ZnIr₂Sc₃ (P4/mmm, No. 123), (110) surface, film 6.7 angstroms in thickness; SG4 (remark: doubtful); density of states within about 0.2 eV of the Fermi level: 0.727 states/eV per atom
ZrScN₂ (R3̄m, No. 166), (112̄0) surface, film 11.2 angstroms in thickness; LDA (remark: doubtful); density of states within about 0.2 eV of the Fermi level: 0.321 states/eV per atom
Ni₂Ru₃Mo (Amm2, No. 38), (010) surface, film 5.3 angstroms in thickness; PBEsol; density of states within about 0.2 eV of the Fermi level: 1.278 states/eV per atom
Ga₃Ta₅ (I4/mcm, No. 140), (101) surface, film 11.3 angstroms in thickness; HSE12s; density of states within about 0.2 eV of the Fermi level: 0.606 states/eV per atom
AuPtNb (Cmcm, No. 63), (001) surface, film 11.6 angstroms in thickness; MS1; density of states within about 0.2 eV of the Fermi level: 0.836 states/eV per atom
α-chromium, (311) surface, film 11.5 angstroms in thickness; HLE17; density of states within about 0.2 eV of the Fermi level: 1.008 states/eV per atom
Cu₄Ag (P4/mmm, No. 123), (101) surface, film 10.6 angstroms in thickness; LDA; density of states within about 0.2 eV of the Fermi level: 0.317 states/eV per atom
Al₂Cu₂Ni (Cm, No. 8); optB86b-vdW; density of states within about 0.2 eV of the Fermi level: 0.277 states/eV per atom
hexagonal close-packed barium, (0001) surface, film 14.2 angstroms in thickness; MS-PBEl; density of states within about 0.2 eV of the Fermi level: 1.923 states/eV per atom
TaTi₈ (I4/mmm, No. 139); HSE06; density of states within about 0.2 eV of the Fermi level: 0.992 states/eV per atom
Al₂Sr₃Si₂ (Immm, No. 71); PBEsol; density of states within about 0.2 eV of the Fermi level: 0.308 states/eV per atom
Ti4TaAl5 (P2/m), (110) surface, 7.7 Å film; optB88-vdW; density of states within about 0.2 eV of the Fermi level: 0.986 states/eV per atom
ordered TiIn₀.₈Al₀.₂ (P4/mmm, No. 123); LDA; density of states within about 0.2 eV of the Fermi level: 0.898 states/eV per atom
MgPd2As, (001) film, about 8 Å thick (on the ordered crystal's own axes), with Zn for the outermost Mg; HSE12s; density of states within about 0.2 eV of the Fermi level: 0.385 states/eV per atom
AuY₅Te₄, (001) slab, ca. 9 Å thick, in the ordered crystal's own setting; optB88-vdW; density of states within about 0.2 eV of the Fermi level: 0.708 states/eV per atom
caesium hexachloroosmate (Cs₂OsCl₆) (Fm3̄m, No. 225), (111) surface, film 11.7 angstroms in thickness; AM05; density of states within about 0.2 eV of the Fermi level: 0.781 states/eV per atom; spin polarisation near the Fermi level: -99.98 %; largest spin moment on one atom: 1.379 μB
GaNiZr₄ (I422, No. 97); LDA; density of states within about 0.2 eV of the Fermi level: 1.151 states/eV per atom
ZnRh₄Hf₅ (P4/mmm, No. 123), (110) surface, film 9.3 angstroms in thickness; r²SCAN; density of states within about 0.2 eV of the Fermi level: 0.586 states/eV per atom
CoRh₂W, (100) slab, thickness ≈ 8 Å, indexed as {0001} in the underlying hexagonal cell, Mo substituted for the outermost Co; PBEsol; density of states within about 0.2 eV of the Fermi level: 1.022 states/eV per atom; spin polarisation near the Fermi level: -1.16 %; largest spin moment on one atom: 0.519 μB
CoPdNi4 (P3m1), (11-20) surface, 5.1 Å film; AM05; density of states within about 0.2 eV of the Fermi level: 1.670 states/eV per atom; spin polarisation near the Fermi level: -82.23 %; largest spin moment on one atom: 1.924 μB
Nb2CuAl3 (P63/mmc), (10-10) surface, 8.8 Å film; mBEEF; density of states within about 0.2 eV of the Fermi level: 0.576 states/eV per atom
NiCaSi₂ (Cmcm, No. 63), (001) surface, film 7.8 angstroms in thickness; PBEsol; density of states within about 0.2 eV of the Fermi level: 0.514 states/eV per atom
BiSr₂F₂ (I4/mmm, No. 139), (101) surface, film 7.8 angstroms in thickness; r2SCAN+SOC; density of states within about 0.2 eV of the Fermi level: 0.276 states/eV per atom
Y3CTe (Cmcm), (110) surface, 14.6 Å film; r²SCAN; density of states within about 0.2 eV of the Fermi level: 0.718 states/eV per atom